r²SCAN predicts that La3Rh2(CN)2N (I4/mmm) has a bandwidth of hyperbolic dispersion of 0.00 eV and a ⟨ε2^inter⟩ (800–2500 nm) of 9.9.
r²SCAN gives TiPd5 (Cmmm) a bandwidth of hyperbolic dispersion of 0.00 eV and a ⟨ε2^inter⟩ (800–2500 nm) of 44.
r²SCAN predicts that AlAu (Pnma, orthorhombic) has a bandwidth of hyperbolic dispersion of 0.00 eV and a ⟨ε2^inter⟩ (800–2500 nm) of 21.
r²SCAN predicts that Zn6YSr2 (P6/mmm, hexagonal) has a bandwidth of hyperbolic dispersion of 0.00 eV and a ⟨ε2^inter⟩ (800–2500 nm) of 27.
r²SCAN predicts that Y4SiN3 (P6_3/mmc, hexagonal) has a bandwidth of hyperbolic dispersion of 0.00 eV and a ⟨ε2^inter⟩ (800–2500 nm) of 21.
r²SCAN gives InMgCa (P-62m, hexagonal) a bandwidth of hyperbolic dispersion of 0.67 eV and a ⟨ε2^inter⟩ (800–2500 nm) of 32.
r²SCAN predicts that Ca2RhPt3Sb4 (P-4m2) has a bandwidth of hyperbolic dispersion of 0.00 eV and a ⟨ε2^inter⟩ (800–2500 nm) of 31.
r²SCAN predicts that In3CuSr2 (Cm, monoclinic) has a bandwidth of hyperbolic dispersion of 0.00 eV and a ⟨ε2^inter⟩ (800–2500 nm) of 29.
r²SCAN predicts that PdAg2Zn6 (P-62m) has a bandwidth of hyperbolic dispersion of 0.00 eV and a ⟨ε2^inter⟩ (800–2500 nm) of 31.
r²SCAN gives Zr2CN (C2/c, monoclinic) a bandwidth of hyperbolic dispersion of 0.00 eV and a ⟨ε2^inter⟩ (800–2500 nm) of 9.8.
r²SCAN gives CrNi9Si2 (P4/mmm) a bandwidth of hyperbolic dispersion of 0.00 eV and a ⟨ε2^inter⟩ (800–2500 nm) of 58.
r²SCAN gives Zn2Pd3Ta (P4/mmm, tetragonal) a bandwidth of hyperbolic dispersion of 0.00 eV and a ⟨ε2^inter⟩ (800–2500 nm) of 38.
r²SCAN predicts that Ni2LaGeN (Cmcm, orthorhombic) has a bandwidth of hyperbolic dispersion of 0.00 eV and a ⟨ε2^inter⟩ (800–2500 nm) of 32.
r²SCAN predicts that Au4Sr3Ge4 (Immm, orthorhombic) has a bandwidth of hyperbolic dispersion of 0.00 eV and a ⟨ε2^inter⟩ (800–2500 nm) of 39.
r²SCAN predicts that IrY2Si (Amm2, orthorhombic) has a bandwidth of hyperbolic dispersion of 0.00 eV and a ⟨ε2^inter⟩ (800–2500 nm) of 37.
r²SCAN gives InPt4Ca2Si3 (P-4m2, tetragonal) a bandwidth of hyperbolic dispersion of 0.00 eV and a ⟨ε2^inter⟩ (800–2500 nm) of 44.
r²SCAN gives SrPt3Ge (P4/nmm) a bandwidth of hyperbolic dispersion of 0.00 eV and a ⟨ε2^inter⟩ (800–2500 nm) of 36.
r²SCAN predicts that La8RhAg2 (C2/m) has a bandwidth of hyperbolic dispersion of 0.00 eV and a ⟨ε2^inter⟩ (800–2500 nm) of 53.
r²SCAN predicts that Bi3Ag8Ca (P3m1, trigonal) has a bandwidth of hyperbolic dispersion of 0.00 eV and a ⟨ε2^inter⟩ (800–2500 nm) of 45.
r²SCAN gives CaRh4P2 (P42/mnm) a bandwidth of hyperbolic dispersion of 0.00 eV and a ⟨ε2^inter⟩ (800–2500 nm) of 36.
r²SCAN gives SnCd2Li4 (R-3m, rhombohedral) a bandwidth of hyperbolic dispersion of 0.00 eV and a ⟨ε2^inter⟩ (800–2500 nm) of 26.
r²SCAN gives BaLa2Ni (R3m) a bandwidth of hyperbolic dispersion of 0.00 eV and a ⟨ε2^inter⟩ (800–2500 nm) of 38.
r²SCAN gives Ga7PdBa2 (P-4m2, tetragonal) a bandwidth of hyperbolic dispersion of 0.00 eV and a ⟨ε2^inter⟩ (800–2500 nm) of 34.
r²SCAN predicts that Ca4LaAg5 (P4/mmm) has a bandwidth of hyperbolic dispersion of 0.00 eV and a ⟨ε2^inter⟩ (800–2500 nm) of 22.
r²SCAN predicts that SnFe8 (I4/mmm, tetragonal) has a bandwidth of hyperbolic dispersion of 0.00 eV and a ⟨ε2^inter⟩ (800–2500 nm) of 37.
r²SCAN predicts that Sc4Pt3Zn (R-3m) has a bandwidth of hyperbolic dispersion of 0.00 eV and a ⟨ε2^inter⟩ (800–2500 nm) of 28.
r²SCAN predicts that Zn5CuY2 (Cmcm, orthorhombic) has a bandwidth of hyperbolic dispersion of 0.00 eV and a ⟨ε2^inter⟩ (800–2500 nm) of 55.
r²SCAN predicts that SrMg2AuZn (I4mm) has a bandwidth of hyperbolic dispersion of 0.00 eV and a ⟨ε2^inter⟩ (800–2500 nm) of 29.
r²SCAN gives Ga8CoY2 (P4/mmm, tetragonal) a bandwidth of hyperbolic dispersion of 0.00 eV and a ⟨ε2^inter⟩ (800–2500 nm) of 38.
r²SCAN gives Ni9LaGe2 (I4_1/amd, tetragonal) a bandwidth of hyperbolic dispersion of 0.00 eV and a ⟨ε2^inter⟩ (800–2500 nm) of 59.
r²SCAN predicts that AgRuSc2 (P4/mmm, tetragonal) has a bandwidth of hyperbolic dispersion of 0.00 eV and a ⟨ε2^inter⟩ (800–2500 nm) of 25.
r²SCAN gives Ir2YGeSi (P4/nmm, tetragonal) a bandwidth of hyperbolic dispersion of 0.00 eV and a ⟨ε2^inter⟩ (800–2500 nm) of 31.